r2SCAN ΔSCF on r2SCAN+rVV10 geometries run on Ru(0001) with a quarter monolayer of atomic oxygen adsorbed at hcp hollows in a (2×2) arrangement, surface Ru atom (bonded to 9 Ru, and to Cl of the adsorbate; 1.2 Å below the adsorbate-free surface's top heavy atom; one of 4 alike) beside reacted MoCl5 (split into Cl4Mo (on Ru) and Cl (on Ru)), surface concentration Γ = 0.99 nm⁻² (remark: its lab check passed, but had no case like this; other products may be lower) finished: binding energy E_b of the ruthenium 3d5/2 level with respect to the Fermi energy after calibration to one experimental line = 279.58 eV, Ru 3d5/2 binding energy shift relative to the substrate peak = -0.42 eV, Ru 3d5/2 BE shift from the substrate line (initial-state part only) = -0.35 eV, Ru 3d5/2 XPS shift due to final-state effects, measured from the substrate's own peak = -0.07 eV